Simulation summary

MS0 run on tetragonal ordered Zr0.5Ti0.5NH [No. 99] (remark: doubtful: it includes the strain energy of another functional's geometry) finished: energy relative to the composition-weighted average of ZrNH and TiNH in their P4/nmm forms = 29.79 meV/atom